Calculated properties

1. reaction of adsorbed TaNI₂ with adsorbed H to form adsorbed TaNI and HI on the N-terminated (101̄1) surface of ε-TaN: RPBE//rev-vdW-DF2 (remark: this method puts whole depositions too far uphill) ΔE of reaction with adsorbates at infinite separation 2.30 eV
2. CH₃Cl(ads) → CH₃(ads) + Cl(ads) on Si-terminated C54-phase TiSi₂(111): r²SCAN+rVV10//rev-vdW-DF2 (remark: the same calculation in rev-vdW-DF2 missed its lab check) activation energy (Ea) relative to the adsorbed reactant state 1.06 eV, TS energy vs. gas-phase reactant 0.72 eV
3. Si(100)-(2×1) with H-Si-Si-H surface dimers (one H per dimer atom), reaction Si-H* + SiMe3(NMe2) → Si-SiMe3* + HNMe2 (SiMe3(NMe2) = (dimethylamino)trimethylsilane), 1.18 nm² cell: r²SCAN+rVV10 (remark: not checked against measurements) E(adsorbed products) − E(separated reactants) -0.19 eV, overall reaction energy, separated reactants to separated products 0.11 eV, desorption energy of the gaseous by-product 0.29 eV
4. rutile SnO₂ [No. 136], H at an interstitial site, in the lowest form on its migration path: hybrid DFT (HSE06) (remark: not checked against measurements) relaxation volume for q = +1, EF at the VBM 2.1 Å^3, relaxation volume in charge state +1 with the Fermi level at the conduction band minimum 10.9 Å^3
5. (001) face of bare monoclinic WO₃, ordered monolayer of the carboxylic acid C3H6O2 (R-COOH → RCOO* + H*, R = ethyl, H* on a surface anion): BEEF-vdW on rev-vdW-DF2 geometries (remark: not checked against measurements; a small difference, which magnifies errors; at one density or more, protons moved, so the layer isn't quite the equation's product) differential reaction energy per molecule from 1.84 to 3.69 molecules/nm² (negative = favorable) -0.9 eV
6. individual W atom on an uncovered GaN(101̄0) substrate, unreacted with the surface: DFT (PBEsol) (remark: the same calculation in r2SCAN+rVV10 missed its lab check) Eb = E_slab + E_atom − E_slab+atom 4.93 eV
7. Si–N scission of a water-solvated silicon nitride cluster (Si(NH₂)₃-NHSiF₃) by HF in combination with the H₃O⁺ cation, 3 further explicit waters, etchant at 1 mol/L, its parts already together, associative path: B3LYP-D4/C-PCM (remark: this method missed its lab check; probably overstates the barrier, as another protonated group would leave first; ωB97M-V's Si-N barriers are far below those from measured etch rates) Gibbs free energy at 25 °C of the upper point relative to the lower point (points taken from the ωB97M-V barrier) 88.3 kJ mol⁻¹
8. H/4H-SiC(0001) (one H on every first-layer Si), reaction Si-H* + RuCp2 → Si-Ru(C5H5)* + CpH (RuCp2 = bis(cyclopentadienyl)ruthenium), 0.98 nm² cell, gas at 10 Pa: transition-state theory on ωB97M-V//r²SCAN+rVV10 (remark: r2SCAN+rVV10 missed its lab check on sticking probabilities; a higher saddle may lie on the way; on the hexagonally stacked one of this polytype's two terraces) activation energy of the reaction from the adsorbed state, from the local Arrhenius slope at 250 °C 3.45 eV, log10(k/s⁻¹) from the adsorbed state at 250 °C -20.2, log10 of the backward rate constant (s⁻¹) at 250 °C 7.2, log10 of the reaction probability per surface collision at 250 °C -32.4